With r2SCAN meta-GGA, we obtain for triclinic TiPN3 [No. 2] a m*_DOS (electrons) of 1.5 mₑ, a CB effective density of states at room temperature of 4.5e+19 per cm³, a spacing of the two lowest CBs of 0.27 eV, a mh of 1.3 mₑ, a hole DOS mass mdh of 4.2 mₑ and an effective DOS Nv (T = 300 K) of 2.2e+20 per cm³.

With r2SCAN+rVV10, we obtain for orthorhombic Cs2PtSb2 [No. 63] a m*_DOS (electrons) of 1.6 mₑ, a CB effective density of states at room temperature of 4.9e+19 per cm³, a spacing of the two lowest CBs of 0.11 eV, a mh of 1.4 mₑ, a hole DOS mass mdh of 6.2 mₑ and an effective DOS Nv (T = 300 K) of 3.9e+20 per cm³.

With r2SCAN meta-GGA, we obtain for silinaite (NaLiSi2O5·2H2O) a m*_DOS (electrons) of 0.52 mₑ, a CB effective density of states at room temperature of 9.4e+18 per cm³, a spacing of the two lowest CBs of 2.25 eV, a mh of 4.5 mₑ, a hole DOS mass mdh of 5.1 mₑ and an effective DOS Nv (T = 300 K) of 2.9e+20 per cm³.

With r2SCAN meta-GGA, we obtain for monoclinic AgPO4 [No. 15] a m*_DOS (electrons) of 6.5 mₑ, a CB effective density of states at room temperature of 4.2e+20 per cm³, a spacing of the two lowest CBs of 0.41 eV, a mh of 4.2 mₑ, a hole DOS mass mdh of 8.8 mₑ and an effective DOS Nv (T = 300 K) of 6.5e+20 per cm³.

Calculations on tetragonal PmTeCl [No. 129] with r2SCAN+rVV10 yield a m*_DOS (electrons) of 0.42 mₑ, a CB effective density of states at room temperature of 6.8e+18 per cm³, a spacing of the two lowest CBs of 1.28 eV, a mh of 0.43 mₑ, a hole DOS mass mdh of 1.1 mₑ and an effective DOS Nv (T = 300 K) of 2.9e+19 per cm³.

Calculations on rhombohedral Ba3Mn2PtO9 [No. 166] with r2SCAN+U yield a m*_DOS (electrons) of 8.1 mₑ, a CB effective density of states at room temperature of 5.7e+20 per cm³, an energy of the next same-spin conduction band above the lowest conduction band of 0.19 eV, a mh of 4.1 mₑ, a hole DOS mass mdh of 11 mₑ and an effective DOS Nv (T = 300 K) of 9.3e+20 per cm³.

Calculations on orthorhombic SrEr2S4 [No. 62] with r2SCAN meta-GGA yield a m*_DOS (electrons) of 0.58 mₑ, a CB effective density of states at room temperature of 1.1e+19 per cm³, a spacing of the two lowest CBs of 0.30 eV, a mh of 0.95 mₑ, a hole DOS mass mdh of 1.4 mₑ and an effective DOS Nv (T = 300 K) of 4.1e+19 per cm³.

With r2SCAN meta-GGA, we obtain for monoclinic NaSH [No. 11] a m*_DOS (electrons) of 0.39 mₑ, a CB effective density of states at room temperature of 6e+18 per cm³, a spacing of the two lowest CBs of 0.68 eV, a mh of 1.4 mₑ, a hole DOS mass mdh of 3.7 mₑ and an effective DOS Nv (T = 300 K) of 1.8e+20 per cm³.

With r2SCAN meta-GGA, we obtain for monoclinic MgAl2O4 [No. 8] a m*_DOS (electrons) of 0.42 mₑ, a CB effective density of states at room temperature of 6.9e+18 per cm³, a spacing of the two lowest CBs of 0.44 eV, a mh of 5.8 mₑ, a hole DOS mass mdh of 5.9 mₑ and an effective DOS Nv (T = 300 K) of 3.6e+20 per cm³.

With r2SCAN meta-GGA, we obtain for trigonal YScNpO6 [No. 163] a m*_DOS (electrons) of 17 mₑ, a CB effective density of states at room temperature of 1.8e+21 per cm³, an energy of the next same-spin conduction band above the lowest conduction band of 0.00 eV, an energy separation to the opposite-spin conduction band minimum of 0.09 eV, a hole DOS mass mdh of 30 mₑ and an effective DOS Nv (T = 300 K) of 4.1e+21 per cm³.

Calculations on monoclinic KAuBr4 [No. 14] with r2SCAN+rVV10 yield a m*_DOS (electrons) of 0.63 mₑ, a CB effective density of states at room temperature of 1.3e+19 per cm³, a spacing of the two lowest CBs of 0.33 eV, a mh of 2.9 mₑ, a hole DOS mass mdh of 3.6 mₑ and an effective DOS Nv (T = 300 K) of 1.7e+20 per cm³.

Calculations on tetragonal AgAlSe2 [No. 115] with r2SCAN+rVV10 yield a m*_DOS (electrons) of 0.16 mₑ, a CB effective density of states at room temperature of 1.7e+18 per cm³, a spacing of the two lowest CBs of 1.35 eV, a mh of 1.0 mₑ, a hole DOS mass mdh of 2.6 mₑ and an effective DOS Nv (T = 300 K) of 1.1e+20 per cm³.

With r2SCAN meta-GGA, we obtain for monoclinic LaGeF7 [No. 14] a m*_DOS (electrons) of 35 mₑ, a CB effective density of states at room temperature of 5.2e+21 per cm³, a spacing of the two lowest CBs of 0.00 eV, a mh of 16 mₑ, a hole DOS mass mdh of 15 mₑ and an effective DOS Nv (T = 300 K) of 1.5e+21 per cm³.

With r2SCAN+rVV10, we obtain for Rb2B2Se7 [C2/c] a m*_DOS (electrons) of 2.5 mₑ, a CB effective density of states at room temperature of 9.7e+19 per cm³, a spacing of the two lowest CBs of 0.09 eV, a mh of 2.3 mₑ, a hole DOS mass mdh of 3.1 mₑ and an effective DOS Nv (T = 300 K) of 1.4e+20 per cm³.

With r2SCAN+U+rVV10, we obtain for triclinic HgWCl4 [No. 2] a m*_DOS (electrons) of 4.2 mₑ, a CB effective density of states at room temperature of 2.1e+20 per cm³, an energy of the next same-spin conduction band above the lowest conduction band of 0.04 eV, a mh of 3.6 mₑ, a hole DOS mass mdh of 5.4 mₑ and an effective DOS Nv (T = 300 K) of 3.1e+20 per cm³.

Calculations on tetragonal BaLaScO4 [No. 107] with r2SCAN meta-GGA yield a m*_DOS (electrons) of 0.68 mₑ, a CB effective density of states at room temperature of 1.4e+19 per cm³, a spacing of the two lowest CBs of 0.61 eV, a mh of 1.6 mₑ, a hole DOS mass mdh of 5.9 mₑ and an effective DOS Nv (T = 300 K) of 3.6e+20 per cm³.

With r2SCAN+rVV10, we obtain for Ba4SbAsCl2 [P2/m] a m*_DOS (electrons) of 0.97 mₑ, a CB effective density of states at room temperature of 2.4e+19 per cm³, a spacing of the two lowest CBs of 0.00 eV, a mh of 1.3 mₑ, a hole DOS mass mdh of 2.8 mₑ and an effective DOS Nv (T = 300 K) of 1.2e+20 per cm³.

Calculations on monoclinic C4H2N2O2STl2 [No. 14] with r2SCAN+rVV10 yield a m*_DOS (electrons) of 0.94 mₑ, a CB effective density of states at room temperature of 2.3e+19 per cm³, a spacing of the two lowest CBs of 0.13 eV, a mh of 3.8 mₑ, a hole DOS mass mdh of 5.7 mₑ and an effective DOS Nv (T = 300 K) of 3.5e+20 per cm³.

Calculations on orthorhombic ClO2 [No. 61] with r2SCAN+rVV10 yield a m*_DOS (electrons) of 16 mₑ, a CB effective density of states at room temperature of 1.6e+21 per cm³, a spacing of the two lowest CBs of 0.00 eV, a mh of 2.4 mₑ, a hole DOS mass mdh of 2.5 mₑ and an effective DOS Nv (T = 300 K) of 9.6e+19 per cm³.

Calculations on trigonal Ba2SeCl2 [No. 164] with r2SCAN+rVV10 yield a m*_DOS (electrons) of 1.5 mₑ, a CB effective density of states at room temperature of 4.4e+19 per cm³, a spacing of the two lowest CBs of 1.41 eV, a mh of 6.4 mₑ, a hole DOS mass mdh of 15 mₑ and an effective DOS Nv (T = 300 K) of 1.5e+21 per cm³.

With r2SCAN+rVV10, we obtain for NaSrSmCl6 [P-31c] a m*_DOS (electrons) of 4.3 mₑ, a CB effective density of states at room temperature of 2.3e+20 per cm³, a spacing of the two lowest CBs of 0.00 eV, a mh of 4.0 mₑ, a hole DOS mass mdh of 5.6 mₑ and an effective DOS Nv (T = 300 K) of 3.4e+20 per cm³.

Calculations on CaCoOS [P63mc] with r2SCAN meta-GGA yield a m*_DOS (electrons) of 5.8 mₑ, a CB effective density of states at room temperature of 3.5e+20 per cm³, an energy of the next same-spin conduction band above the lowest conduction band of 0.00 eV, a mh of 6.1 mₑ, a hole DOS mass mdh of 9.6 mₑ and an effective DOS Nv (T = 300 K) of 7.5e+20 per cm³.

With r2SCAN+rVV10, we obtain for triclinic Rb4Ga2S5 [No. 2] a m*_DOS (electrons) of 0.35 mₑ, a CB effective density of states at room temperature of 5.2e+18 per cm³, a spacing of the two lowest CBs of 0.44 eV, a mh of 7.7 mₑ, a hole DOS mass mdh of 7.2 mₑ and an effective DOS Nv (T = 300 K) of 4.8e+20 per cm³.

With r2SCAN meta-GGA, we obtain for Ca6SeS5 [C2/m] a m*_DOS (electrons) of 1.1 mₑ, a CB effective density of states at room temperature of 2.8e+19 per cm³, a spacing of the two lowest CBs of 0.69 eV, a mh of 0.88 mₑ, a hole DOS mass mdh of 1.5 mₑ and an effective DOS Nv (T = 300 K) of 4.6e+19 per cm³.